DFT results

Calculations on Ca migration by the vacancy mechanism in Ta (space group Im-3m) (on Ta's site, paired with a vacancy of Ta) with PBEsol on r2SCAN geometries (remark: not checked against measurements; may not be converged with the cell's size) yield a vacancy–solute binding energy, positive for attraction of 1.12 eV.